Simulation summary

ordered ZrS₀.₅SeTe₀.₅ (No. 156), uniaxial [11̄00] strain of +2% by rev-vdW-DF2 => density of states within about 0.4 eV of the Fermi level 0.455 states/eV per atom
BeIBr (No. 46), ε_biax = -2.4% in the (001) plane by r²SCAN+D3(BJ) => energy relative to the unstrained cell 2.967 meV/atom, mean in-plane stress, positive in tension -0.659 GPa
cubic HfO2 (Fm-3m) by GGA-PBEsol (remark: doubtful: it includes the strain energy of another functional's geometry) => formation energy -3.5 eV/atom [measured: HfO2 (phase not stated): formation enthalpy -271.5 kcal/mol (298 K)]
MgCd₂SSe₂ (No. 44), ε_biax = -1.2% in the (001) plane by GGA-PBE => lowest optical phonon at the zone centre (negative if imaginary) 43.06 cm⁻¹
NbSiC₂ (No. 156), uniaxial [11̄00] strain of -0.75% by GGA-PBEsol => mean transverse strain 0.178 %
beta-ZrNCl, ε_biax = -1.5% in the (0001) plane by PET-OMat-S+D3(BJ) (machine-learned potential) => energy relative to the unstrained cell 6.121 meV/atom, mean in-plane stress, positive in tension -3.916 GPa
Nb₂PtPdSi₂ (No. 31), ε_biax = +3% in the (001) plane by GGA-PBEsol => longest distance from Nb to its first shell of neighbours 3.517 Å, strain normal to the (001) plane -2.330 %
Mo₅Cr₂ (No. 69), under biaxial strain of +2% in the (001) plane, other dimensions fixed by GGA-PBEsol => mean distance to the nearest neighbour 2.614 Å, shortest distance from Cr to its first shell of neighbours 2.572 Å, longest distance from Cr to its first shell of neighbours 3.134 Å